{"compound": "low-cristobalite SiO2(101) (single-silanol coverage: 4.9 nm⁻²)", "system": "band of the O-H stretch of OH bonded to Hf (the 3rd highest in wavenumber of 3 such; one mode per cell) at the reacting site before the step Hf-O-H* + ZrCl4 → Hf-O-ZrCl3* + HCl (earlier: HfCl4 binds at O-H and loses Cl as HCl, then H2O replaces the grafted group's Cl with OH, releasing HCl (three times)), cell area 1.6 nm²", "method": "DFT-PBEsol", "remark": "not checked against measurements; rough, from few k-points", "integrated IR absorption intensity per cell, summed over both in-plane polarisations [km/mol]": 51}
{"compound": "clean Si(111)-2×2 with adatoms", "system": "band of the symmetric Ge-H stretch of GeH3 bonded to Si (one mode per cell) at the reacting site after the step GeH4(g) → GeH3* + H* (at an adatom and the nearest rest atom (bare Si and bare Si)), 1.5 nm² cell", "method": "rev-vdW-DF2", "remark": "not checked against measurements; the product may have lower forms", "infrared intensity I_⊥ (per cell, field perpendicular to the surface plane) [km/mol]": 72}